r²SCAN run on orthorhombic Cs2PdSe2 in Immm, #71 finished: conduction-band effective mass = 1.00 m_0
vdW-DF-cx run on hexagonal ScAgO2 in P63/mmc, #194 finished: conduction-band effective mass = 0.56 m_0